PBE run on fluorite-type nickel disilicide, (111) face, 6.3 Å slab finished: E_surf = 1.04 J/m^2
PBEsol run on orthorhombic tridymite (silica) (space group C222_1, No. 20), (110) face, 4.4 Å slab (remark: doubtful: it includes the strain energy of another functional's geometry) finished: E_surf = 0.56 J/m^2 [lab value: SiO2 (amorphous): mean surface energy 0.259 J/m² (296 K, surface in air, HF solution calorimetry)]
PBE run on tungsten phosphide (space group I4_1md, No. 109) finished: density of states within about 0.4 eV of the Fermi energy = 0.498 states/eV per atom
PBE run on Re3Co, film, in (10-10) orientation,, approximately 9 Å thick finished: density of states within about 0.2 eV of the Fermi energy = 0.882 states/eV per atom
LDA run on WMoSe4 (space group Pmma, No. 51), two-dimensional crystal, 2-layer finished: electron affinity χ = 4.19 eV
r2SCAN run on Al3BN4 (space group Cmc2_1, No. 36), iron dopant on an aluminum site (site 2 of 2), 1-in-18 replacement finished: M_tot per cell = 5 Bohr magnetons, largest local spin magnetic moment μ_spin = 3.467 Bohr magnetons
r2SCAN+D3(BJ) run on In2TeSe (space group C2/m, No. 12) finished: average interlayer spacing = 4.724 angstrom
LDA run on CeIr2Si2 (space group Cmme, No. 67), germanium dopant on a silicon site (5-fold site), 1-in-12 replacement (remark: doubtful) finished: M_tot per cell = 1.295 Bohr magnetons
r2SCAN run on SrSnP (space group P4/nmm, No. 129), antimony dopant on a tin site, 25% Sb doping finished: lattice parameter a = 4.393 angstrom, c-axis lattice parameter = 8.942 angstrom, mean nearest-neighbor distance dNN of the dopant site = 2.455 angstrom, relative variation of the volume per atom = 0.129 %
rSCAN run on MgZnIn4S8 (space group F-43m, No. 216) (remark: doubtful: it includes the strain energy of another functional's geometry) finished: enthalpy of formation = -0.95 eV/atom
PBEsol run on alpha-cobalt (space group P6_3/mmc, No. 194), (0001) face, 9.9 Å slab finished: E_surf = 2.55 J/m^2 [lab value: Co (β (HCP), P63/mmc): mean surface energy 2.1 J/m²]
HSE06@PBE run on MgO (space group P42/mnm), (100) surface, 13.9 Å film finished: calculated band gap Eg = 4.50 eV [lab value: bulk MgO (rock-salt, Fm-3m): band gap 7.8 eV (approximate)]